| formula | space group | method | result |
|---|---|---|---|
| Hf2SnSb3 | P-4m2, #115 | PET-OMAD-S (machine-learned potential) | Hill shear modulus 51.34 GPa; Young's modulus (Voigt–Reuss–Hill average) 129.8 GPa; C11 135.0 GPa; C12 83.14 GPa; C13 51.32 GPa; C33 185.0 GPa |
| InAlSb2 | Pmm2, #25 | r2SCAN | Hill shear modulus 27.11 GPa; Young's modulus (Voigt–Reuss–Hill average) 68.85 GPa; Hill-averaged Poisson ratio 0.270; Vickers hardness predicted by an empirical model 4.093 GPa; longitudinal acoustic velocity (polycrystalline average) 4.163 km/s |